Simulation summary

Task: estimate the PBEsol on r²SCAN+rVV10 geometries result for a free-standing (001) film of 6 cation layers cut from monoclinic (P21/c) HfO2 (with 1 × (O replaced by 2 Cl) on each face per 26 Å² cell) (remark: not checked against measurements).
Answer: surface energy (mean of both faces, relative to the crystal and free HCl and H2O at 0 K) 0.74 J/m2, energy relative to the bulk monoclinic (P21/c) phase and free HCl and H2O at 0 K 202.9 meV per cation, energy change from the bare film (per O replaced by 2 Cl, taking up HCl and giving off H2O, negative if favorable) -1.579 eV and magnitude of the difference between its faces' vacuum levels 0.00 eV

Task: estimate the LDA on r²SCAN+rVV10 geometries result for an unsupported 8-cation-layer (011) slab cleaved from ferroelectric o-Hf0.5Zr0.5O2 (Pca21) (polarization along the c axis, alternating Hf/Zr layers, NH2⁻ added to the positive side and H⁺ to the negative side, 1 of each per 37 Å² surface cell) (remark: not checked against measurements).
Answer: surface energy (mean of both faces, relative to the crystal and free NH3 at 0 K) 1.38 J/m2, energy relative to the bulk monoclinic (P21/c) phase and free NH3 at 0 K 446.8 meV per cation and energy of the crystal that it was cut from relative to the bulk monoclinic (P21/c) phase 43.3 meV per cation

Q: What does LDA on r²SCAN+rVV10 geometries give for an M-phase (P21/c) ZrO2 (001) film with 6 layers of metal ions and vacuum on both sides (1 O adsorbed as peroxide per 27 Å² cell on each surface) (remark: not checked against measurements)?
A: The surface energy (mean of both faces, relative to the crystal and free O2 at 0 K) is 1.62 J/m2, the energy relative to the bulk monoclinic (P21/c) phase and free O2 at 0 K is 453.6 meV per cation, the energy change from the bare film (per O added as a peroxide, taking up O2, negative if favorable) is -0.361 eV and the magnitude of the difference between its faces' vacuum levels is 0.01 eV.